## BaEr2CoO5 (Immm, orthorhombic)
HSE results
remark: 4f levels left out
calculated band gap E_g: 3.2 eV

## RaFeRuO6 (P312, trigonal)
HSE results
calculated band gap E_g: 1.5 eV

## Ba3Sc(CO3)F7 (Cmcm)
HSE results
calculated band gap E_g: 7.2 eV

## ZrSe2S (P2_1/m, monoclinic)
r2SCAN+rVV10 results
calculated band gap E_g: 0.8 eV

## CaLaCuS3 (Pnma, orthorhombic)
HSE results
calculated band gap E_g: 2.4 eV

## Na2NdBiS4 (P2/m, monoclinic)
HSE results
remark: 4f levels left out
calculated band gap E_g: 2.6 eV

## Ca2Zr3O8 (C2/m, monoclinic)
HSE results
calculated band gap E_g: 5.4 eV

## C16H14O2S (P-1, triclinic)
r2SCAN+rVV10 results
calculated band gap E_g: 2.9 eV

## Fr3PaSe4 (Cmmm, orthorhombic)
HSE results
calculated band gap E_g: 2.0 eV

## ScWN3 (P2_1/m, monoclinic)
HSE results
calculated band gap E_g: 2.1 eV

## AuBiSb2 (C2/m)
HSE results
calculated band gap E_g: 0.0 eV

## Ca2CrTaO6 (C2/m, monoclinic)
HSE results
calculated band gap E_g: 4.1 eV